NaAlSe2 (I4/mcm) by r²SCAN → crystal density 3.73 g/cm^3, ΔE vs. competing phases 24 meV per atom, crystal binding energy relative to isolated atoms 3.64 eV atom⁻¹